When HfCl4 adsorbed on a full inhibitor layer of (dimethylamino)trimethylsilane (bound by SiMe3(NMe2) + H* → SiC3H9* + C2H7N; 2.5 per nm²) on (101) face of α-cristobalite (SiO2) bearing 4.9 single silanol groups per square nanometer (surface cell area 1.63 nm²) is calculated with r2SCAN+rVV10 (remark: not checked against measurements), the energy of molecular adsorption, with negative values meaning bound is -0.38 eV.
We ran HSE06-D3(BJ)//r2SCAN+rVV10 on the reaction Hf(OiPr)4 → Hf(OiPr)3* + OiPr* (Hf(OiPr)4 = tetraisopropoxohafnium) on OH-terminated amorphous HfO2 (6.7 OH nm⁻²) (surface cell area 2.39 nm²) (remark: r2SCAN+rVV10 missed its lab check on barriers; one patch of a glass that a learned potential made; other bonds change too; the saddle may be that of another motion) and found that its activation barrier from the adsorbed state is 1.56 eV and its energy of the transition state with respect to the separated reactants is -1.94 eV.